First-principles data

Li4Ca3Ge2N6 in C2/m by r2SCAN shifted to the HSE06 gap => absorption threshold for vertical transitions at α = 1 μm⁻¹ 3.94 eV, computed absorption onset relative to the band gap 0.12 eV, absorption threshold for vertical transitions at α = 10 μm⁻¹ 4.45 eV, α_dir(589 nm) 0.00 per μm, theoretical maximum power conversion efficiency of a 0.5 μm thick solar cell from direct absorption 0.0 %
Pd3Pt3In2 in Pmmm by DFT-r2SCAN => imaginary part of the dielectric constant due to interband transitions at 0.5 eV 42, imaginary part of the dielectric constant due to interband transitions at 0.75 eV 32, imaginary part of the dielectric constant due to interband transitions at 1 eV 29, imaginary part of the dielectric constant due to interband transitions at 1.25 eV 29, imaginary part of the dielectric constant due to interband transitions at 1.5 eV 34, imaginary part of the dielectric constant due to interband transitions at 2 eV 26